When Pm-3m TiTc(100) on Pm-3m Mg3NF3(100) is calculated with r2SCAN+rVV10 with HSE06 band edges (remark: this method failed a lab check: a barrier's change between two metals on one substrate), the φBn is 1.90 eV and the φBp is 3.58 eV.